## (010) CdGe2Na6 surface (space group C2/m), 7.8 Å thin film
HSE12s results
E_vac − E_F: 3.08 eV

## (100) Co5Ta surface (space group Cmmm), 3.6 Å thin film
GGA-PBEsol results
surface energy: 3.03 J/m^2

## C6CoCs2LiN6 (space group Fm-3m), point defect C_i^{0}, 32-atom supercell, referenced to the pure elements
r²SCAN results
formation energy: 7.37 eV

## TiSn3S8 (space group P3m1), I substituting for S (site 7 of 8), 1 in 24
r2SCAN+rVV10 results
remark: doubtful
M_tot per cell: 0.350 μB
highest spin moment of any atom: 0.085 μB

## Ge3HfN8Si2 (space group C2/m), point defect Ge_Si^{0}, cell size N_atoms = 28
HSE results
calculated maximum bandgap in the neighbourhood of the Fermi energy: 2.541 eV
calculated highest occupied to lowest unoccupied eigenvalue gap: 2.541 eV

## (001) InMg3Pd surface (space group C2/m), 8.7 Å thin film
r²SCAN results
E_vac − E_F: 4.07 eV

## Mo2NbW3 (space group P4/mmm), point defect V_Mo^{0}, 24-atom supercell, referenced to the pure elements
GGA-PBEsol results
formation energy: 3.68 eV

## (001) Sb2Zn surface (space group P43212), 10.5 Å thin film
HSE results
nearest-neighbor distance averaged over all atoms: 2.639 angstrom
vertical distance between the film's topmost and bottommost nuclei: 8.933 angstrom
closest atom–atom distance: 2.623 angstrom